DFT results

Q: What does r2SCAN meta-GGA give for lanthanum on the calcium site (La_{Ca}) in cubic CaF2 (1 in 8) (remark: doubtful)?
A: The net spin magnetisation per cell is 1 μB and the maximum local spin moment is 0.187 μB.

Q: What does DFT (PBE) give for neutral copper at an interstitial site (Cu_{i}) in hexagonal La2O3 (30-atom cell) (remark: doubtful)?
A: The net spin magnetisation per cell is 0.110 μB and the maximum local spin moment is 0.034 μB.

Task: estimate the DFT (PBE) result for a neutral lithium vacancy defect (Vac_{Li}) (3-fold site) in Li2NbBiO6 (R3) (40-atom cell).
Answer: net spin magnetisation per cell 0.999 μB and maximum local spin moment 0.159 μB

Task: estimate the DFT-LDA result for iodine on the tellurium site (I_{Te}) (site 3 of 3) in Zr4S2Se3Te3 (P3m1) (1 in 9) (remark: doubtful: the moment doesn't fit the electron count, so bands are partly filled on this k-mesh).
Answer: net spin magnetisation per cell 0.616 μB and maximum local spin moment 0.075 μB

Task: estimate the vdW-DF-cx result for arsenic on the sulfur site (As_{S}) in Li5CuO2S (P4/mmm) (1 in 4) (remark: doubtful).
Answer: net spin magnetisation per cell 0.332 μB and maximum local spin moment 0.170 μB

Task: estimate the TPSS result for a neutral antimony vacancy defect (Vac_{Sb}) (site 1 of 2) in BiSbSeTe2 (Cm) (30-atom cell) (remark: doubtful: the moment doesn't fit the electron count, so bands are partly filled on this k-mesh).
Answer: net spin magnetisation per cell 1.375 μB and maximum local spin moment 0.111 μB

Q: What does r2SCAN meta-GGA give for scandium on the barium site (Sc_{Ba}) in BaH2 (Pnma) (1 in 8) (remark: doubtful)?
A: The net spin magnetisation per cell is 0.999 μB.

Q: What does r2SCAN meta-GGA give for phosphorus on the oxygen site (P_{O}) in α-PbO2-type TiO2 (1 in 16)?
A: The net spin magnetisation per cell is 1 μB and the maximum local spin moment is 0.265 μB.

Q: What does r²SCAN+D3(BJ) give for a neutral Ge vacancy in GeSi2N4 (Imma) (56-atom cell)?
A: The net spin magnetisation per cell is 4 μB and the maximum local spin moment is 0.506 μB.

Q: What does SCC-DFTB+LJ (tight binding) give for neutral hydrogen at an interstitial site (H_{i}) in C (C2/m) (36-atom cell)?
A: The net spin magnetisation per cell is 1.013 μB and the maximum local spin moment is 0.878 μB.

Q: What does DFT (PBE) give for a neutral nitrogen vacancy defect (Vac_{N}) (site 6 of 8) in GeSi5N8 (Pm) (28-atom cell) (remark: doubtful)?
A: The net spin magnetisation per cell is 0.500 μB and the maximum local spin moment is 0.050 μB.

Task: estimate the r²SCAN+rVV10 result for P substituting for Si (site 4 of 8) in SnGe3Si8 (P3m1) (1 in 24) (remark: doubtful).
Answer: net spin magnetisation per cell 0.333 μB and maximum local spin moment 0.012 μB

Task: estimate the r2SCAN meta-GGA result for neutral hydrogen at an interstitial site (H_{i}) in sphalerite ZnTe (32-atom cell) (remark: doubtful).
Answer: net spin magnetisation per cell 0.485 μB and maximum local spin moment 0.120 μB

Task: estimate the DFT-LDA result for neutral interstitial nitrogen (N_{i}) in Ge3Si3N8 (R3) (28-atom cell).
Answer: net spin magnetisation per cell 1 μB and maximum local spin moment 0.362 μB

Q: What does PBE+U give for V substituting for Ti in cubic SrTiO3 (Pm-3m) (25% V)?
A: The net spin magnetisation per cell is 1 μB and the maximum local spin moment is 0.920 μB.

Q: What does vdW-DF-C09 give for neutral copper at an interstitial site (Cu_{i}) in Ba2SrO3 (P-3m1) (24-atom cell) (remark: doubtful)?
A: The net spin magnetisation per cell is 0.001 μB and the maximum local spin moment is 0.000 μB.

Q: What does DFT-LDA give for zinc on the aluminum site (Zn_{Al}) in Y3AlO6 (R3) (1 in 4)?
A: The net spin magnetisation per cell is 1 μB and the maximum local spin moment is 0.141 μB.

Q: What does WC give for a neutral nitrogen vacancy defect (Vac_{N}) (next to 2 In and 2 Sc) in InSc2AlN4 (P-4m2) (32-atom cell) (remark: doubtful)?
A: The net spin magnetisation per cell is 0.491 μB and the maximum local spin moment is 0.079 μB.

Q: What does r²SCAN+rVV10 give for aluminum on the silicon site (Al_{Si}) in SiO2 (P6322) (1 in 12)?
A: The net spin magnetisation per cell is 1 μB and the maximum local spin moment is 0.139 μB.

Task: estimate the DFT (PBE) result for a neutral lithium-on-niobium antisite defect (Li_{Nb}) in 2H-LiNbS2 (32-atom cell) (remark: doubtful).
Answer: net spin magnetisation per cell 0.373 μB and maximum local spin moment 0.067 μB

Task: estimate the DFT (PBE) result for a neutral Si vacancy (site 1 of 2) in HfZrSi2O8 (I-4m2) (36-atom cell).
Answer: net spin magnetisation per cell 4 μB and maximum local spin moment 0.699 μB

Task: estimate the DFT (PBE) result for S substituting for N in Si2N2O (Cmc21) (1 in 12).
Answer: net spin magnetisation per cell 1 μB and maximum local spin moment 0.718 μB

Q: What does DFT-LDA give for a neutral lanthanum vacancy defect (Vac_{La}) in LaYO3 (P21/m) (30-atom cell)?
A: The net spin magnetisation per cell is 2.998 μB and the maximum local spin moment is 0.331 μB.

Q: What does DFT (PBEsol) give for iodine on the sulfur site (I_{S}) (6-fold site) in a sheet of Sb2S3 (under -0.5% of biaxial strain in its plane, 16.7% I) (remark: doubtful)?
A: The net spin magnetisation per cell is 0.214 μB and the maximum local spin moment is 0.049 μB.

Task: estimate the DFT (PBEsol) result for Ge substituting for Sb in Ga2Al2SbAs3 (P-4m2) (1 in 4) (remark: doubtful).
Answer: net spin magnetisation per cell 0.276 μB and maximum local spin moment 0.033 μB

Q: What does DFT (PBE) give for a neutral aluminum vacancy defect (Vac_{Al}) (site 2 of 3) in ScAl3O6 (R3) (40-atom cell)?
A: The net spin magnetisation per cell is 3 μB and the maximum local spin moment is 0.238 μB.

Task: estimate the HSEsol result for antimony on the selenium site (Sb_{Se}) in SnSSe (P3m1) (under -1.2% of biaxial strain in the (0001) plane, 1 in 9) (remark: doubtful).
Answer: net spin magnetisation per cell 1 μB

Q: What does PW91 give for phosphorus on the tellurium site (P_{Te}) (next to 2 Mn and 2 Zn) in MnNiZn2Te4 (Pmm2) (under +2% of biaxial strain in the (001) plane ({001} on the underlying tetragonal axes), 25% P) (remark: doubtful: the moment doesn't fit the electron count, so bands are partly filled on this k-mesh)?
A: The net spin magnetisation per cell is 3.235 μB and the maximum local spin moment is 3.803 μB.

Q: What does DFT (PBEsol) give for indium on the magnesium site (In_{Mg}) in rutile-type MgH2 (1 in 16) (remark: doubtful)?
A: The net spin magnetisation per cell is 0.099 μB and the maximum local spin moment is 0.024 μB.

Q: What does r²SCAN+rVV10 give for silver on the manganese site (Ag_{Mn}) in Cs2MnTe2 (C2/c) (1 in 6)?
A: The net spin magnetisation per cell is 4 μB and the maximum local spin moment is 4.346 μB.

Task: estimate the LAK result for a neutral As interstitial in In4AlP4As (Cm) (30-atom cell) (remark: doubtful).
Answer: net spin magnetisation per cell 1 μB

Task: estimate the DFT (PBE) result for Cl substituting for S in Li2SrGeS4 (I-42m) (under +0.8% of biaxial strain in the (001) plane, 6.25% Cl).
Answer: net spin magnetisation per cell 0.993 μB and maximum local spin moment 0.256 μB